Computed values

crystal & symmetry & case & functional & remark & defect formation enthalpy ΔH$_f$ [eV] \\
\hline
hexagonal GaN & - & neutral hydrogen at an interstitial site ($\mathrm{H_{i}}$), under +1% of biaxial strain in the (0001) plane, 36-atom cell, N-rich & PBEsol & - & 2.68 \\
monoclinic ZrS$_2$ & P2$_1$/c, monoclinic & neutral native zirconium interstitial ($\mathrm{Zr_{i}}$), 24-atom cell, S-rich & r2SCAN+SOC & doubtful: it includes the strain energy of another functional's geometry & 4.47 \\
Mg2AlNbO6 & R3 & neutral Al vacancy, 40-atom cell, from the pure elements & r2SCAN & doubtful: it includes the strain energy of another functional's geometry & 12.17 \\
antifluorite Na$_2$Te & - & neutral native tellurium interstitial ($\mathrm{Te_{i}}$), 24-atom cell, Te-rich & MACE-MPA-0 (machine-learned potential) & - & 1.32 \\
tetragonal YSc$_2$N$_3$ & P4/mmm, tetragonal & neutral antisite yttrium on the scandium sublattice ($\mathrm{Y_{Sc}}$) (site 3 of 3), 48-atom cell, from the pure elements & PET-OMat-S (machine-learned potential) & - & 0.65 \\
orthorhombic PtNiSi$_2$ & Pmn2$_1$, orthorhombic & neutral vacant nickel site ($\mathrm{Va_{Ni}}$), 32-atom cell, from the pure elements & r2SCAN & doubtful: it includes the strain energy of another functional's geometry & 1.91 \\
Ge3C & P3m1 & neutral Ge vacancy (next to 1 C), 36-atom cell, Ge-rich & LDA & - & -0.64 \\
hexagonal Laves phase CaMg$_2$ & - & neutral antisite magnesium on the calcium sublattice ($\mathrm{Mg_{Ca}}$), 36-atom cell, Mg-rich & r2SCAN & - & 0.24 \\
hexagonal WMo$_3$Te$_8$ & P$\bar{6}$m2, hexagonal & neutral antisite tungsten on the molybdenum sublattice ($\mathrm{W_{Mo}}$) (site 2 of 2), 36-atom cell, from the pure elements & rVV10 & - & 0.61 \\
Bi$_2$InSbTe$_6$ & - & neutral antisite antimony on the bismuth sublattice ($\mathrm{Sb_{Bi}}$) (site 1 of 2) in a sheet, 20-atom cell, from the pure elements & PET-OMat-S (machine-learned potential) & - & 0.21 \\
trigonal Al$_3$PAs$_2$ & P3m1, trigonal & neutral vacant phosphorus site ($\mathrm{Va_{P}}$), under +1.2% of biaxial strain in the (0001) plane ({111} on the underlying cubic axes), 24-atom cell, from the pure elements & PET-OMat-S (machine-learned potential) & - & 3.87 \\
orthorhombic Ba$_3$AlAs$_3$ & Cmce, orthorhombic & neutral lithium at an interstitial site ($\mathrm{Li_{i}}$), 28-atom cell, from the pure elements & PBEsol+D3 & doubtful: it includes the strain energy of another functional's geometry & 0.25 \\
trigonal WMoAl$_{10}$ & P312, trigonal & neutral vacant aluminum site ($\mathrm{Va_{Al}}$) (site 2 of 5), 36-atom cell, from the pure elements & PET-OMAD-S (machine-learned potential) & - & 1.53 \\
cubic Mo$_6$InAs & Pm$\bar{3}$, cubic & neutral hydrogen at an interstitial site ($\mathrm{H_{i}}$), 32-atom cell, from the pure elements & optB88-vdW & doubtful: it includes the strain energy of another functional's geometry & 0.57 \\
monoclinic SnSi$_2$O$_6$ & C2/c, monoclinic & neutral vacant tin site ($\mathrm{Va_{Sn}}$), 36-atom cell, from the pure elements & SevenNet-l3i5+D3(BJ) (machine-learned potential) & - & 11.47 \\
orthorhombic TiMo$_2$TaS$_8$ & Pmm2, orthorhombic & neutral vacant sulfur site ($\mathrm{Va_{S}}$) (next to 2 Mo and 1 Ti), 24-atom cell, from the pure elements & r2SCAN+D3(BJ) & - & 2.47 \\
orthorhombic VW$_2$N$_3$ & Amm2, orthorhombic & neutral vacant tungsten site ($\mathrm{Va_{W}}$) (site 1 of 2), 30-atom cell, from the pure elements & r2SCAN+SOC & doubtful: it includes the strain energy of another functional's geometry & -2.59 \\
triclinic Sn$_4$Ge$_5$Si$_5$ & P1, triclinic & neutral lithium at an interstitial site ($\mathrm{Li_{i}}$), 28-atom cell, from the pure elements & r2SCAN & doubtful: it includes the strain energy of another functional's geometry & 0.32 \\
cubic ZnTe & - & neutral vacant tellurium site ($\mathrm{Va_{Te}}$), 32-atom cell, Zn-rich & PBE & - & 2.03 \\
orthorhombic Ti$_3$MoAl$_8$ & Amm2, orthorhombic & neutral antisite titanium on the aluminum sublattice ($\mathrm{Ti_{Al}}$) (next to 8 Al, 2 Mo and 2 Ti), 36-atom cell, from the pure elements & LDA & doubtful: it includes the strain energy of another functional's geometry & 0.17 \\
orthorhombic NbW$_3$Se$_8$ & Pmm2, orthorhombic & neutral antisite niobium on the tungsten sublattice ($\mathrm{Nb_{W}}$) (site 1 of 3), 24-atom cell, from the pure elements & PBEsol & doubtful: it includes the strain energy of another functional's geometry & -0.90 \\
tetragonal Cd$_2$SeTe & P$\bar{4}$m2, tetragonal & neutral vacant selenium site ($\mathrm{Va_{Se}}$), 32-atom cell, from the pure elements & PET-OMAD-S+D3(BJ) (machine-learned potential) & - & 2.65 \\
trigonal GaAl$_2$As$_3$ & P3m1, trigonal & neutral antisite arsenic on the aluminum sublattice ($\mathrm{As_{Al}}$) (site 2 of 2), 24-atom cell, from the pure elements & PBEsol & - & 2.16 \\
tetragonal LaIrSi$_3$ & I4mm, tetragonal & neutral vacant lanthanum site ($\mathrm{Va_{La}}$), 25-atom cell, from the pure elements & BLYP & doubtful: it includes the strain energy of another functional's geometry & 3.23 \\